rhombohedral CoMn7 (R-3m, #166) was studied in MEAM (force field), where its Hill shear modulus equals 36.59 GPa, its modulus of elasticity (Hill average) equals 101.3 GPa, its single-crystal elastic constant C11 equals 233.4 GPa, its single-crystal elastic constant C12 equals 115.0 GPa, its single-crystal elastic constant C13 equals 89.97 GPa and its single-crystal elastic constant C33 equals 257.2 GPa.
Within DFT-HSE06, rhombohedral Pd2RuSc4Zn (R-3m, #166) is found to have an atomic volume of 17.7 Å³ per atom.
orthorhombic Ti3Zn5 (Pmmm, #47) was studied in AM05, where its electronic DOS in a window of about ±0.2 eV centered on the Fermi energy equals 0.866 states/eV per atom and its maximum local spin moment equals 0.000 μ_B.
Within r2SCAN+D3(BJ)-ATM, Pd2AlSn (P21/c) (-1.6% uniaxial strain along [001]) is found to have an atomic volume of 17.1 Å³ per atom.
Within mBJ, tetragonal AgC2Cs (P42/mmc, #131) is found to have a calculated minimum vertical band gap of 3.346 eV.
Cs2AgCuBr6 (I4/mmm) (+1% biaxial strain in the (001) plane) was studied in DFT-HSE06 (remark: doubtful), where its calculated minimum vertical band gap equals 0.548 eV.
orthorhombic CaNiOS (Cmc21, #36) was studied in DFT-r2SCAN, where its atomic volume equals 15.7 Å³ per atom.
Within r2SCAN+D3(BJ), monoclinic C9H3I2NO2S (C2/c, #15) is found to have a harmonic mean of the directional hole effective masses of 3.887 m₀.
monoclinic Mn2O7P2 (P21/c, #14) was studied in DFT-HSE06, where its calculated E_g equals 4.73 eV.
Within mBEEF, rhombohedral Ge4Ni3 (R-3m, #166) is found to have an electronic DOS in a window of about ±0.2 eV centered on the Fermi energy of 0.338 states/eV per atom.
Within r2SCAN+D3(BJ)-ATM, Ta5W4Al (P4/mmm) is found to have an E_f of -0.13 eV per atom.
monoclinic As3GaIn3P (Cm, #8) (ε_biax = +2% in the (001) plane) was studied in BEEF-vdW, where its energy relative to the unstrained structure equals 5.804 meV per atom and its avg. in-plane stress (+ = tension) equals 1.683 GPa.